When the reaction O-SnBr3* + H2O → O-SnBr2(OH)* + HBr (co-reactant's ligand exchange; following O-H* + SnBr4 → O-SnBr3* + HBr; the grafted Sn is bonded to one O of the surface) on α-cristobalite SiO2(101) surface with 4.9 single silanol groups/nm² (simulation cell of area 1.63 nm²) is calculated with rev-vdW-DF2//r²SCAN+rVV10 (remark: r2SCAN+rVV10 missed its lab check on barriers), the intrinsic activation energy (adsorbed state to transition state) is 1.06 eV, the saddle-point energy relative to the reactant asymptote is 0.20 eV, the reverse barrier height measured from the adsorbed product state is 0.10 eV and the overall barrier Eb (biggest climb from any state to a downstream state, up to and including desorption) is 1.41 eV.

We ran HSE06-D3(BJ)//r²SCAN+rVV10 with a CCSD(T) cluster correction on the reaction Si-H* + SiH2Me2 → Si-SiHMe2* + H2 (ligand exchange on a hydrogen-ended surface) on Si(100)-(2×1), with one H on each dimer atom (1.18 nm² cell) (remark: not checked against measurements) and found that its intrinsic activation energy (adsorbed state to transition state) is 2.62 eV, its saddle-point energy relative to the reactant asymptote is 2.27 eV, its reverse barrier height measured from the adsorbed product state is 2.56 eV and its overall barrier Eb (biggest climb from any state to a downstream state, up to and including desorption) is 2.62 eV.